{"formula": "SnP4O12", "sg": "C2/c", "xc": "r2SCAN", "mean Bader basin volume (Sn) [Å³]": 9.5, "mean Bader basin volume (P) [Å³]": 2.9, "mean Bader basin volume (O) [Å³]": 16.2}
{"formula": "orthorhombic cesium magnesium plutonium sulfide (CsMgPuS3)", "sg": "Cmcm, no. 63", "xc": "r2SCAN+rVV10", "mean Bader basin volume (Cs) [Å³]": 38.6, "mean Bader basin volume (Mg) [Å³]": 6.0, "mean Bader basin volume (Pu) [Å³]": 20.7, "mean Bader basin volume (S) [Å³]": 36.2}
{"formula": "tetragonal scandium copper carbide (Sc8CuC4)", "sg": "I4/m, no. 87", "xc": "r2SCAN", "mean Bader basin volume (Sc) [Å³]": 12.9, "mean Bader basin volume (Cu) [Å³]": 38.8, "mean Bader basin volume (C) [Å³]": 19.3}
{"formula": "orthorhombic Ca3La3Pd4 intermetallic", "sg": "Amm2, no. 38", "xc": "r2SCAN", "mean Bader basin volume (Ca) [Å³]": 17.4, "mean Bader basin volume (La) [Å³]": 26.0, "mean Bader basin volume (Pd) [Å³]": 33.1}
{"formula": "monoclinic lanthanum tungsten molybdenum carbide (La2WMoC3)", "sg": "Cm, no. 8", "xc": "r2SCAN", "mean Bader basin volume (La) [Å³]": 20.9, "mean Bader basin volume (W) [Å³]": 17.0, "mean Bader basin volume (Mo) [Å³]": 16.4, "mean Bader basin volume (C) [Å³]": 13.5}
{"formula": "NaCeBe2H8", "sg": "R-3", "xc": "r2SCAN", "mean Bader basin volume (Na) [Å³]": 9.6, "mean Bader basin volume (Ce) [Å³]": 19.1, "mean Bader basin volume (Be) [Å³]": 2.1, "mean Bader basin volume (H) [Å³]": 10.6}
{"formula": "trigonal W2MoTe2Se4", "sg": "P3m1, no. 156", "xc": "r2SCAN+rVV10", "mean Bader basin volume (W) [Å³]": 15.3, "mean Bader basin volume (Mo) [Å³]": 14.2, "mean Bader basin volume (Te) [Å³]": 27.9, "mean Bader basin volume (Se) [Å³]": 26.3}
{"formula": "triclinic C15H9F5N2O", "sg": "P-1, no. 2", "xc": "r2SCAN+rVV10", "mean Bader basin volume (C) [Å³]": 9.0, "mean Bader basin volume (H) [Å³]": 6.3, "mean Bader basin volume (O) [Å³]": 14.4, "mean Bader basin volume (N) [Å³]": 14.6, "mean Bader basin volume (F) [Å³]": 14.9}
{"formula": "monoclinic sodium thallium beryllium chloride (NaTlBeCl4)", "sg": "P2_1/m, no. 11", "xc": "r2SCAN+rVV10", "mean Bader basin volume (Na) [Å³]": 9.5, "mean Bader basin volume (Tl) [Å³]": 30.9, "mean Bader basin volume (Be) [Å³]": 1.8, "mean Bader basin volume (Cl) [Å³]": 31.0}
{"formula": "Ca2TeSe", "sg": "P4/mmm", "xc": "r2SCAN+rVV10", "mean Bader basin volume (Ca) [Å³]": 14.3, "mean Bader basin volume (Te) [Å³]": 46.0, "mean Bader basin volume (Se) [Å³]": 41.4}
{"formula": "trigonal AgGa8Al6 intermetallic", "sg": "P-3, no. 147", "xc": "r2SCAN", "mean Bader basin volume (Ag) [Å³]": 25.9, "mean Bader basin volume (Ga) [Å³]": 21.5, "mean Bader basin volume (Al) [Å³]": 12.2}
{"formula": "rhombohedral sodium neodymium sulfide (NaNdS2)", "sg": "R-3m, no. 166", "xc": "r2SCAN", "mean Bader basin volume (Na) [Å³]": 9.6, "mean Bader basin volume (Nd) [Å³]": 19.0, "mean Bader basin volume (S) [Å³]": 34.6}
{"formula": "Ce2NbWN6", "sg": "P21/c", "xc": "r2SCAN", "mean Bader basin volume (Ce) [Å³]": 16.0, "mean Bader basin volume (Nb) [Å³]": 9.6, "mean Bader basin volume (W) [Å³]": 9.6, "mean Bader basin volume (N) [Å³]": 12.2}
{"formula": "Mg2Au3", "sg": "Fdd2", "xc": "r2SCAN", "mean Bader basin volume (Mg) [Å³]": 5.7, "mean Bader basin volume (Au) [Å³]": 25.4}
{"formula": "TlCuPdF5", "sg": "Imma", "xc": "r2SCAN+U", "mean Bader basin volume (Tl) [Å³]": 30.1, "mean Bader basin volume (Cu) [Å³]": 8.7, "mean Bader basin volume (Pd) [Å³]": 16.8, "mean Bader basin volume (F) [Å³]": 13.6}
{"formula": "cubic TiCrFeAl intermetallic", "sg": "F-43m, no. 216", "xc": "r2SCAN", "mean Bader basin volume (Ti) [Å³]": 10.1, "mean Bader basin volume (Cr) [Å³]": 15.0, "mean Bader basin volume (Fe) [Å³]": 18.4, "mean Bader basin volume (Al) [Å³]": 9.6}